Within r2SCAN, Ca2CN (P-1) is found to have a crystallographic density Dx of 2.33 g/cc, an energy relative to competing phases of 69 meV per atom and a cohesive energy Ec of 4.79 eV/atom.
rhombohedral Ba3(BO3)P (R3m, #160) was studied in r2SCAN+rVV10, where its crystallographic density Dx equals 4.69 g/cc, its energy relative to competing phases equals 59 meV per atom and its cohesive energy Ec equals 5.62 eV/atom.
tetragonal LiSrTaO4 (P4/nmm, #129) was studied in r2SCAN, where its crystallographic density Dx equals 6.34 g/cc, its energy relative to competing phases equals 38 meV per atom and its cohesive energy Ec equals 6.29 eV/atom.
Within r2SCAN, tetragonal Nb2NiOs5 (I4/mmm, #139) is found to have a crystallographic density Dx of 17.13 g/cc, a cohesive energy Ec of 7.36 eV/atom and a DOS(EF) of 0.83 per eV per atom.
Within r2SCAN+rVV10, chalcopyrite LiAlTe2 is found to have a crystallographic density Dx of 4.03 g/cc and an energy relative to competing phases of -56 meV per atom.
BaZnAl (P-6m2) was studied in r2SCAN, where its crystallographic density Dx equals 4.24 g/cc, its energy relative to competing phases equals 74 meV per atom, its cohesive energy Ec equals 2.57 eV/atom and its DOS(EF) equals 0.70 per eV per atom.
PbLuCuSe3 (Cmcm) was studied in rev-vdW-DF2, where its crystallographic density Dx equals 8.10 g/cc and its energy relative to competing phases equals -13 meV per atom. As measured, PbLuCuSe3 (orthorhombic) has a density of 8.09 g/cm³ (calculated from X-ray cell).
Within r2SCAN+U, orthorhombic MgNiPt2O6 (Cmmm, #65) is found to have a crystallographic density Dx of 8.93 g/cc.
orthorhombic CsLiHgS2 (Cmme, #67) was studied in r2SCAN+rVV10, where its crystallographic density Dx equals 5.30 g/cc and its cohesive energy Ec equals 2.90 eV/atom.
monoclinic MnFeO3 (C2, #5) was studied in r2SCAN+U, where its crystallographic density Dx equals 5.18 g/cc and its energy relative to competing phases equals 35 meV per atom. As measured, MnFeO3 (bixbyite, Ia-3) has a density of 4.945 g/cm³.
Within r2SCAN, cubic W3Ni2N (P4_132, #213) is found to have a crystallographic density Dx of 15.60 g/cc, an energy relative to competing phases of -1 meV per atom, a cohesive energy Ec of 6.52 eV/atom and a DOS(EF) of 0.39 per eV per atom.
Within r2SCAN+rVV10, tetragonal FeNi2Pt (P4/mmm, #123) is found to have a crystallographic density Dx of 12.60 g/cc, an energy relative to competing phases of 65 meV per atom, a cohesive energy Ec of 5.39 eV/atom and a DOS(EF) of 0.62 per eV per atom.